Task: estimate the r²SCANh result for Cu24PaAs7S32 (P-42m).
Answer: net magnetization 0.0 Bohr magnetons per atom

Task: estimate the r²SCAN+rVV10 result for Rb2TlPt3Ir3B7N7Te12 (P3, No. 143).
Answer: E_f -0.8 eV/atom